Computed values

With r²SCAN (CP2K, on a learned potential's structure, mesh ang: 28, transmission mesh ang: 130), we obtain for form II of the (21-30) grain boundary in Ru a grain boundary specific resistivity of 1.043 fΩ m².